HoRh3B (Pm-3m)
functional: r²SCAN
ε_2 at 3 eV excluding the intraband (Drude) term: 14
ε_2 at 5 eV excluding the intraband (Drude) term: 11

Bi2NiRuZr2 (#122)
functional: r²SCAN
Zr 4d orbital occupancy per atom: 3.0
occupied Zr 4d band centre relative to the VBM: -2.02 eV
Ni 3d orbital occupancy per atom: 8.9
occupied Ni 3d band centre relative to the VBM: -2.10 eV
Ru 4d orbital occupancy per atom: 7.6
occupied Ru 4d band centre relative to the VBM: -1.93 eV

B2Dy2Na2O10Te (#14)
functional: r²SCAN
bulk-to-shear modulus ratio: 2.27
compressional wave velocity: 5.61 km/s
transverse wave speed c_T: 2.96 km/s
mean sound speed: 3.31 km/s
characteristic Debye temperature Θ: 429 K
minimum lattice thermal conductivity: 1.2 W/m·K

(H3O)(H2)Cl·2H2O (Cc)
functional: HSE06
theoretical minimum direct energy gap: 7.73 eV
theoretical electronic band gap E_g with SOC included: 7.60 eV

As2Ni7Sb (#139)
functional: r²SCAN
unscreened free-carrier plasma energy ħω_p: 4.31 eV
minimum unscreened plasma energy over polarizations: 2.66 eV
lowest plasmon frequency: 20.11 eV
−ε′/ε″ (633 nm): 0.31
solar energy absorption of an opaque layer: 40 %
VLT (10 nm film): 33 %

PdCrSe4 (C2/m)
functional: r²SCAN+rVV10
unscreened plasma frequency: 3.00 eV
square root of the mean-square Fermi velocity: 4.23 ×10⁵ m/s
bulk resistivity × electron mean free path: 24.9 ×10⁻¹⁶ Ω m²
min. plasma freq.: 2.34 eV
max. plasma freq.: 3.68 eV
product of bulk resistivity and mean free path (ρ_0λ) along the optimal axis: 16.7 ×10⁻¹⁶ Ω m²

Ac2PuTe3 (Immm)
functional: r²SCAN+rVV10
theoretical electronic band gap E_g with SOC included: 0.00 eV

AgGaI4 (#82)
functional: HSE06
theoretical band-gap energy: 3.32 eV